## C migrating along the Si⁰–Si³⁺–O path at the Si(110)/SiO₂ interface (model A, entry 1, Si–Si distance 2.33 Å, Si–O–Si angle 125°) under +4.0% strain
PET-MAD (a learned potential) results
formation energy referenced to the atom in crystalline Si: 0.707 eV
reaction energy ΔE for the diffusion step: 1.97 eV